First-principles data

crystal; symmetry; system; method; remark; result
initially clean Mo(100) surface with N at a coverage of 7.6 × 10¹⁴ cm⁻²; -; recoil ejection of Mo from the surface, outward kick perpendicular to the surface on the Mo atom (9 Mo-Mo plus 4 Mo-N surface bonds, 0.35 Å below the top atom), 0.79 nm² supercell at 0 K; r²SCAN; this method missed its lab check on differences between elements' cohesive energies; frozen-geometry removal energy E_rem of neutral Mo 7.53 eV
V_O–H complex near the a-HfO2/a-SiO2 interface; -; 2.0 Å into the a-HfO2 from interface 1; r²SCAN; "one site in one model; not checked against measurements"; E_bind of H (isolated-atom reference, positive = stable against loss of the atom), same charge 0 with and without the atom 2.53 eV
surface reaction Ir(CH2CHCH2)2* + O* ⟶ Ir(CH2CHCH2)* + CH2CH(CH2)O* on the Ir(111) slab; -; -; optB88-vdW//rev-vdW-DF2; "the same calculation in rev-vdW-DF2 missed its lab check; the saddle is only one stage's, and another may be higher; a lower path, on which other bonds change too, may exist; the barrier may be far too high, as the path may not begin at the reactant's lowest pose; DFT didn't follow the whole path"; activation barrier from reactants adsorbed at infinite separation 1.69 eV
wurtzite AlN; P63mc; K on Al's site, net spin 1 μB at charge -1 and 0 μB at charge -2; r²SCAN; such values missed their lab check; "structural relaxation energy of the q = -1 state from the atomic positions of the q = -2 state 0.50 eV; Huang–Rhys factor on the q = -1 potential energy surface, starting from the q = -2 structure 11; effective vibrational energy ħΩ of the charge -1 state along the -1/-2 configuration coordinate 34 meV; structural relaxation energy of the q = -2 state from the atomic positions of the q = -1 state 0.80 eV; Huang–Rhys factor on the q = -2 potential energy surface, starting from the q = -1 structure 17; effective vibrational energy ħΩ of the charge -2 state along the -1/-2 configuration coordinate 40 meV"
Si-Si bond oxidation in an aqueous medium with HO2⁻ as the oxidant (silicon represented by a Si(OH)3-SiH2F cluster); -; with 3 extra water molecules treated explicitly, 1 mol L⁻¹ etchant, oxidation via a multistep mechanism; r²SCAN-D4/SMD//B3LYP-D4; "this method missed its lab check; the change with temperature is unreliable"; log10 of the per-bond transition state theory rate in s⁻¹ at 80 °C in 1 M etchant 12.0
reaction Rh(C2H4)2(acac)* → Rh(CH3C(O)CHC(CH2)O)(C2H4)2* + H* on Rh(111) precovered with 15.9 Si per nm²; -; 1.57 nm² cell, acac: acetylacetonate; rev-vdW-DF2; this method puts whole depositions too far uphill; ΔEr (each adsorbed species calculated separately) -0.93 eV
amorphous In-Zn-O with In:Zn = 5:1; -; "O atom (bonded to 3 In; 3.79 Å from the defect) at an O vacancy holding one H (charge -1; as H on metal; the missing O was bonded to 3 In; nearest metals In at 1.7 Å, In at 1.9 Å, In at 2.3 Å, Zn at 3.0 Å and In at 3.8 Å)"; LAK on r²SCAN geometries; "such values missed their lab check; a learned potential made the glass; it may ionize in a larger cell; metals trap two of the electrons, and in HSE06 such forms are almost never as stable as charge +1"; C_Q(¹⁷O) 4.05 MHz
the gas-phase silylation WO2Cl2 + SiHCl3 → WO2(SiCl3)Cl + HCl; -; -; transition-state theory with Eckart tunneling on PBE0-D3(BJ)//ωB97X-D3(BJ); not checked against measurements; "log10 k_HPL at 100 °C (k in cm³/molecule/s) -37.6; log10 k_HPL at 200 °C (k in cm³/molecule/s) -32.7; log10 k_HPL at 300 °C (k in cm³/molecule/s) -29.5; log10 k_HPL at 400 °C (k in cm³/molecule/s) -27.3"
antiferrodistortive strontium titanium oxide; -; titanium-site vacancy, spin-polarized, total moment 1 μB at charge state -1 and 0 μB at charge state -2, not the lowest-energy structure but a metastable one at charge state -1; DD-r²SCAN; "one charge is never the lowest (negative U); depends on the cell's size; may include a distortion of the host itself; from an extrapolated curve; such barriers missed their lab check, and real ones can be far lower"; "ΔEb for e⁻ capture (Marcus), initial charge state -1 0.33 eV; classical hole trapping barrier from configuration-coordinate potential energy curves, defect charge -2 before capture 0.10 eV; hole capture barrier from Marcus theory (initial charge state -2) 0.12 eV"
Si(100)-2×1 fully terminated by H–Si–Si–H dimers; -; reaction Si-H* + BCl3 → Si-Cl* + BHCl2 (ligand's swap with surface hydrogen), periodic cell with a 1.18 nm² cross section; r²SCAN+rVV10; -; equilibrium length of the product's newly created Si-Cl bond 2.08 Å
SiC (carborundum); P63mc; interstitial F at the core of the basal 30° Shockley partial dislocation with C core atoms, 4H polytype, Burgers vector 1/3⟨1-100⟩, line along ⟨11-20⟩, glide plane (0001), core structure: glide set, with its core atoms paired along the line, one defect per 12.3 Å of line; r²SCAN; this method missed its lab check in Si; "defect–dislocation binding energy at EF = EV + 0.44 eV, positive for attraction 3.54 eV; defect–dislocation binding energy at EF = EV + 1.85 eV, positive for attraction 3.63 eV"
AlAs (aluminium arsenide); F-43m; As knock-on, 144-atom simulation box at 0 K, one trajectory at recoil energy 14.3 eV, 4 bonded Al neighbours, knock-on along [1 0.08 0.09] at 55° to the direction towards one of them, Al atom 4.5 Å forward along the recoil axis and 1.5 Å off it; r²SCAN molecular dynamics; -; "potential energy relative to the perfect crystal at 6.74 fs 0.85 eV; potential energy relative to the perfect crystal at 8.65 fs 1.31 eV; potential energy relative to the perfect crystal at 12.59 fs 2.35 eV; potential energy relative to the perfect crystal at 18.9 fs 3.72 eV; potential energy relative to the perfect crystal at 28.21 fs 5.16 eV; potential energy relative to the perfect crystal at 41.62 fs 7.47 eV"
sinoite (disilicon dinitride oxide); -; vanadium dopant on a silicon site, spin-3/2 center with charge -2 and roughly C1 symmetry; r²SCAN on HSE06 geometries; -; "N↑ − N↓ summed over all N atoms 0.23 electrons; N↑ − N↓ summed over all O atoms 0.08 electrons; N↑ − N↓ summed over all Si atoms 0.12 electrons; N↑ − N↓ summed over all V atoms 2.57 electrons"
amorphous Ga-Zn-O with Ga:Zn = 5:1; -; "O atom (bonded to 3 Ga; 2.81 Å from the defect) at an O vacancy (charge 0; the missing O was bonded to 2 Ga and 1 Zn; nearest metals Zn at 1.6 Å, Ga at 1.7 Å, Ga at 1.7 Å, Ga at 3.2 Å and Ga at 3.7 Å)"; r²SCAN; "such values missed their lab check; a learned potential made the glass"; "C_Q(¹⁷O) 4.72 MHz; η (EFG) 0.65"
ordered Hf0.5Zr0.5O2; Pc; gallium dopant on a hafnium site complexed with a nitrogen dopant on an oxygen site, C1-symmetry defect of charge +3 at a 3-fold coordinated oxygen site, polar orthorhombic structure with alternating (001) layers of hafnium and zirconium; PBEsol at r²SCAN's lattice; further local modes may be missing; shortest N–O bond length at the defect 1.311 Å
polar orthorhombic (Pca21) Hf0.5Zr0.5O2 with Mg on 6.25% of the cation sites and W on 6.25% of the cation sites; -; stress-free, one quasi-random Hf14Zr14Mg2W2O64 cell; r²SCAN+rVV10; -; "ECN(Mg) 6.1; d_mean(Mg), bond length 2.137 Å; ECN(Hf) 6.6; d_mean(Hf), bond length 2.125 Å; ECN(Zr) 6.6; d_mean(Zr), bond length 2.139 Å"
amorphous In-Ga-Zn oxide (In:Ga:Zn = 10:1:1); -; "O atom (bonded to 3 In and 1 Ga; 2.75 Å from the defect) at an O vacancy with one H 2.6 Å away (charge -1; as H on metal; the missing O was bonded to 3 In; the metals nearest to the vacant site are In at 1.9 Å, In at 2.2 Å, In at 2.3 Å, In at 2.9 Å and Zn at 3.2 Å)"; r²SCAN; "such values missed their lab check; a learned potential made the glass; it may ionize in a larger cell; metals trap two of the electrons, and in HSE06 such forms are almost never as stable as charge +1"; "C_Q(¹⁷O) 3.11 MHz; η (EFG) 0.69"
bare β-Mo2N-type tetragonal W2N(001); -; ordered monolayer of the thiol C8H18S (R-SH → RS* + ½ H2, R = octyl), 2-molecule cell, 3.64 molecules/nm²; BEEF-vdW on rev-vdW-DF2 geometries; "not checked against measurements; the uncoated surface has a lower, rebuilt form"; per-molecule reaction energy ΔEr (from the uncoated surface and gaseous reactant, ΔEr < 0 favorable) -2.37 eV
amorphous 1:3:6 indium-gallium-zinc oxide; -; "Ga atom (bonded to 4 O; 3.95 Å from the defect) at interstitial H (charge -1; as H on metal; nearest metals Zn at 1.7 Å, Zn at 1.9 Å, Zn at 2.0 Å, Zn at 3.1 Å and Zn at 3.4 Å)"; r²SCAN; "not checked against measurements; a learned potential made the glass; usually not the lowest form at this charge; includes a lasting rearrangement of the glass; without the cell's charged background, about 0.2 eV higher per unit of positive charge; with the core hole its sign may differ"; "initial-state Ga 1s core-level shift (CLS) from the mean Ga binding energy in the defect-free film 0.27 eV; initial-state contribution to the Ga 1s binding energy shift, referenced to the same atom with no defect present 0.18 eV"
ferroelectric Pca2_1 Hf0.5Zr0.5O2(111) film sandwiched between Ru(0001) electrodes under short-circuit conditions; -; 6 cation planes thick, ordered alloy, hcp Ru strained to fit the film, abrupt single-domain model, polarization counted from cubic fluorite, with Hf in place of all the outermost cations at its top interface; PBEsol on r²SCAN+rVV10 geometries; "not checked against measurements; such voltages were far off in lab checks, mostly with the wrong sign"; top-minus-bottom electron barrier asymmetry at D = 0, expressed as a voltage -0.08 V
CdTe (cadmium(II) telluride); -; chromium dopant on a cadmium site, N↑ − N↓ equivalent to 4 μB at q = 0 and 5 μB at q = -1; HSE; such values missed their lab check; "structural relaxation energy of the q = 0 state from the atomic positions of the q = -1 state 0.17 eV; Huang–Rhys factor on the q = 0 potential energy surface, starting from the q = -1 structure 21; effective vibrational energy ħΩ of the charge 0 state along the 0/-1 configuration coordinate 7 meV; structural relaxation energy of the q = -1 state from the atomic positions of the q = 0 state 0.17 eV; Huang–Rhys factor on the q = -1 potential energy surface, starting from the q = 0 structure 21; effective vibrational energy ħΩ of the charge -1 state along the 0/-1 configuration coordinate 7 meV"
LiF(100) surface; -; ligand transfer F* + SiBr4 → Br* + SiFBr3, which hands Br to a top Li atom (originally bonded to 5 F), lateral cell area of 1.18 nm²; r²SCAN+rVV10; the saddle may be that of another motion; "ZPE correction to Ea (from the adsorbed state) 0.02 eV; ZPE correction to ETS (referenced to separated reactants) 0.03 eV"
InP; F-43m; ordered alloy with Bi on 1 of 8 P sites, neutral In8P7Bi cell of symmetry F-43m, in tension along [111], other stresses relaxed; r²SCAN; -; "length of the most stretched In–P bond at 0% tensile strain 2.601 Å; length of the most stretched In–P bond at 1% tensile strain 2.616 Å; length of the most stretched In–P bond at 2.5% tensile strain 2.639 Å; length of the most stretched In–P bond at 5% tensile strain 2.684 Å; length of the most stretched In–P bond at 7.5% tensile strain 2.739 Å; length of the most stretched In–P bond at 10% tensile strain 2.807 Å"
monoclinic hafnium dioxide; P21/c; cobalt dopant on a hafnium site, charge state -2, 3 unpaired electrons, free-carrier scattering neglected, defect concentration 1 × 10²⁰ cm⁻³, directionally averaged; r²SCAN + T-matrix and Boltzmann transport; "this method missed its lab check on dopants that give free carriers; the defect's scattering is probably a little low; leaves out scattering by the defect's spin or reorientation; the host's anharmonic force constants fit less well than usual"; "phonon thermal conductivity kph at 300 K for a Casimir length of 20 nm 4.86 W/(m·K); phonon thermal conductivity kph at 300 K for a Casimir length of 100 nm 7.30 W/(m·K); phonon thermal conductivity kph at 300 K for a Casimir length of 1000 nm 10.0 W/(m·K)"
clean Ru(0001); -; band of the in-plane vibration of H bonded to three Ru (2 modes per cell) at the reacting site after the step Pt(MeCp)Me3 → C9H15Pt* + H* (Pt(MeCp)Me3 dissociates at a C-H bond of the ring's methyl), lateral cell size 1.0 nm²; GGA-PBEsol; "such values missed their lab check in r2SCAN+rVV10; the product may have lower forms"; harmonic freq. (intensity-weighted avg.) 759 1/cm
SiO2(101) (α-cristobalite) with 4.9 single silanols/nm², post-modified with 3.7 HCl/nm²; -; recoil ejection of H from the surface, kick along the outward normal to the H atom and not to its ligands, which has 1 H-Cl bond to the surface or its ligands and lies 0.40 Å below the highest atom, 1.63 nm² cell at 0 K, one trajectory after a recoil of 6.118 eV, the departing fragment being the kicked atoms with any ligands that hung on them, less any that have broken away; r²SCAN molecular dynamics; -; "peak force opposing the fragment's departure 0.30 eV/Å; height gained by the departing fragment at the maximum pull-back force 0.22 Å"
a shorted capacitor of polar (Pca21) HfO2 (001) between Co-ended CoSi2(001) electrodes; -; 8 cation planes thick, fluorite-type CoSi2 strained to fit the film, abrupt single-domain model, polarization counted from cubic fluorite, polarized from bottom to top, with one O moved from the film's outermost layer into the electrode at the bottom interface, one per 52 Å², neutral cell; PBEsol on r²SCAN+rVV10 geometries; "the same calculation in r2SCAN+rVV10 missed its lab check; the electrode is strained by up to 5.6%"; energy to transfer that O atom into the electrode 2.68 eV
germanium (001) (clean, 2x1 reconstruction); -; gain peak (mostly the Ge-H stretch of GeH bonded to B and two Ge) in the infrared difference spectrum (after less before, reacting groups only, field normal to the surface, 20 cm-1 line width) of the step BH3(g) → BH2* + H* (at the two atoms of one dimer (bare Ge and bare Ge)), lateral cell size 2.6 nm²; r²SCAN+rVV10; "not checked against measurements; other bonds also changed, which the equation doesn't show; the product may have lower forms"; ΔIIR gained per cell (equal-height single line) 14 km/mol
GaAs (gallium monoarsenide); -; nitrogen dopant on an arsenic site complexed with an oxygen dopant on an arsenic site, charge 0, spin 1/2, about Cs symmetry, nucleus: As with 4 Ga at 2.45 to 2.46 Å, 6.28 Å from the atom with the most spin, mean of 2 alike; HSE; "this charge is never the stable one; the isotropic part lacks core polarization; in a test radical the isotropic part was over 25% off the all-electron value"; "A_iso(⁷⁵As) 37.4 MHz; ⁷⁵As dipolar hyperfine coupling A_dip (A∥ = A_iso + 2A_dip) 5.09 MHz"
beta-gallia; -; calcium dopant on a gallium site complexed with an oxygen-site vacancy, charge +2, spin 1/2, on the Ga site with 4 O at a mean 1.84 Å and the O site with 3 Ga at a mean 1.91 Å, about C1 symmetry, nucleus: Ga with 6 O at 1.92 to 2.08 Å, 2.06 Å from the atom with the most spin; PBEsol on HSE06 geometries; the sign means little, as η is near 1; nuclear quadrupole coupling constant (NQCC) of gallium-69 -10.3 MHz
SiO2 on Si(110); -; "O atom (bonded to 2 Si at 1.62 to 1.66 Å with an angle of 136°; 3.8 Å from the defect's centre; 0.2 Å into the amorphous SiO2 from the interface) at interstitial H (charge -1; 1.3 Å into the amorphous SiO2 from the interface) in a stack"; r²SCAN ΔSCF on HSE06 geometries; "atoms' shifts narrowly missed their lab check; one small model of the interface"; O 1s CLS vs. the same atom with the defect absent -0.23 eV
N diffusion along the coincidence-site-lattice interface between Cu(111) and β-Si3N4(0001); -; coincidence-site match of 9:1 surface cells, θ = 0°, Si3N4 strain -0.3%, -0.3%; r²SCAN; "this method missed its lab check; an idealized interface"; "migration activation energy Em of the N interstitial along [-101] 2.37 eV; migration activation energy Em of the N interstitial along [1-21] 2.37 eV"